Within PBEsol, BaPbTi2O6 (space group #38) (at 20 GPa) is found to have a lowest zone-centre optic mode frequency (negative when imaginary) of 50.13 1/cm, an average high-frequency dielectric constant of 7.439 and a static refractive index n(0) averaged over directions of 2.728. CrCo2PdN (space group #123) (+2.4% [001] uniaxial strain) was studied in LAK, where its net magnetization equals 1.5 μB/atom.